formula, space group, system, method, result
CsSbN2, Fd-3m, -, MACE-MPA-0 (machine-learned potential), ΔH_f 0.3 eV atom⁻¹
La5CoSn, #123, under biaxial strain of -2.4% in the (001) plane, HSE06, electronic DOS in a window of about ±0.2 eV centered on the Fermi energy 0.774 states/eV per atom
scandium fluoride (ScF3), #194, -, AM05+U, computed band gap E_g 4.8 eV
GaSe2, #1, -, PET-OMat-S (machine-learned potential), volume per atom 27 Å^3/atom